Calculated properties

## amorphous phase of SiO<sub>2</sub>, reaction Si-O + CH3OH → Si-OCH3 + H-O of one molecule with one Si-O bond, representative scissile bond of 1.62 Å, attacked Si center 4-fold coordinated by O, departing O 2-fold by Si with a bond angle of 142°
r²SCAN on r²SCAN+rVV10 geometries results
remark: the same calculation in r2SCAN+rVV10 missed its lab check on reaction energies; a learned potential made the glass
reaction energy (from the free gas and the empty glass, negative if favourable): 0.92 eV